First-principles data

[r2SCAN+rVV10] clean RuAl(110), Cr atom (bonded to 6 C, and to 2 Al of the surface) of intact adsorbed Cr(CO)6, adsorption density 1.00 nm⁻² (remark: at best metastable, as a reacted form is lower): d_min(Cr–C) = 1.85 angstrom, maximum Cr–C bond length = 2.08 angstrom, length of the Cr-Al bond to the substrate = 2.66 angstrom, height above the topmost non-hydrogen atom of the adsorbate-free surface = 2.1 angstrom
[r2SCAN+rVV10] clean NiAl(110), Cr atom (bonded to 6 C) of intact adsorbed Cr(CO)6, adsorption density 1.08 nm⁻² (remark: at best metastable, as a reacted form is lower): d_min(Cr–C) = 1.85 angstrom, maximum Cr–C bond length = 2.09 angstrom, height above the topmost non-hydrogen atom of the adsorbate-free surface = 2.5 angstrom